According to r2SCAN+U, Cs2KPuBr5 (Cmc21) has a zz component of the K electric-field-gradient tensor in its principal axis system of -2.16 ×10²¹ V/m², a K quadrupolar asymmetry parameter η_Q of 0.00, a K quadrupolar coupling constant C_Q (absolute value) of 3.15 MHz and a highest NQR transition frequency for K of 1.58 MHz. According to DFT-r2SCAN, YAgS2 (Pnma) has a zz component of the Ag electric-field-gradient tensor in its principal axis system of -8.52 ×10²¹ V/m², an Ag quadrupolar asymmetry parameter η_Q of 0.93, a zz component of the Y electric-field-gradient tensor in its principal axis system of -3.89 ×10²¹ V/m² and an Y quadrupolar asymmetry parameter η_Q of 0.32. At the r2SCAN+rVV10 level, CH₆ClN₂NaO₂ (Pmn2₁) shows a zz component of the C electric-field-gradient tensor in its principal axis system of 2.94 ×10²¹ V/m², a C quadrupolar asymmetry parameter η_Q of 0.06, a zz component of the Cl electric-field-gradient tensor in its principal axis system of 0.66 ×10²¹ V/m², a Cl quadrupolar asymmetry parameter η_Q of 0.81, a Cl quadrupolar coupling constant C_Q (absolute value) of 1.30 MHz and a highest NQR transition frequency for Cl of 0.717 MHz. According to DFT-r2SCAN, Zn₄WHf (F4̄3m) has a zz component of the Hf electric-field-gradient tensor in its principal axis system of 0.00 ×10²¹ V/m², a zz component of the W electric-field-gradient tensor in its principal axis system of 0.00 ×10²¹ V/m², a zz component of the Zn electric-field-gradient tensor in its principal axis system of 5.29 ×10²¹ V/m², a Zn quadrupolar asymmetry parameter η_Q of 0.00, a Zn quadrupolar coupling constant C_Q (absolute value) of 15.6 MHz and a highest NQR transition frequency for Zn of 4.68 MHz. At the r2SCAN+rVV10 level, TiY₃Li₃Te₈ (R3̄m) shows a zz component of the Li electric-field-gradient tensor in its principal axis system of 0.01 ×10²¹ V/m², a Li quadrupolar asymmetry parameter η_Q of 0.93, a Li quadrupolar coupling constant C_Q (absolute value) of 0.0095 MHz, a highest NQR transition frequency for Li of 0.0054 MHz, a zz component of the Y electric-field-gradient tensor in its principal axis system of -0.75 ×10²¹ V/m² and an Y quadrupolar asymmetry parameter η_Q of 0.59. According to DFT-r2SCAN, AlAuHf₄C₂ (P6̄m2) has a zz component of the Al electric-field-gradient tensor in its principal axis system of -5.23 ×10²¹ V/m², an Al quadrupolar asymmetry parameter η_Q of 0.00, an Al quadrupolar coupling constant C_Q (absolute value) of 18.5 MHz, a highest NQR transition frequency for Al of 5.56 MHz, a zz component of the C electric-field-gradient tensor in its principal axis system of 0.24 ×10²¹ V/m² and a C quadrupolar asymmetry parameter η_Q of 0.00. At the r2SCAN+U level, K-jarosite (KFe₃S₂O₁₄H₆) shows a zz component of the K electric-field-gradient tensor in its principal axis system of -1.68 ×10²¹ V/m², a K quadrupolar asymmetry parameter η_Q of 0.02, a K quadrupolar coupling constant C_Q (absolute value) of 2.45 MHz, a highest NQR transition frequency for K of 1.23 MHz, a zz component of the Fe electric-field-gradient tensor in its principal axis system of 6.82 ×10²¹ V/m² and a Fe quadrupolar asymmetry parameter η_Q of 0.26. According to r2SCAN+U, NpTl₂O₂Cl₄ (C2/m) has a zz component of the Tl electric-field-gradient tensor in its principal axis system of -2.86 ×10²¹ V/m², a Tl quadrupolar asymmetry parameter η_Q of 0.28, a zz component of the O electric-field-gradient tensor in its principal axis system of 1.97 ×10²¹ V/m², an O quadrupolar asymmetry parameter η_Q of 0.13, an O quadrupolar coupling constant C_Q (absolute value) of 1.22 MHz and a highest NQR transition frequency for O of 0.364 MHz.